According to r2SCAN+U, K2CrO3 [Cmc21] has a calculated direct gap E_g^dir of 1.37 eV.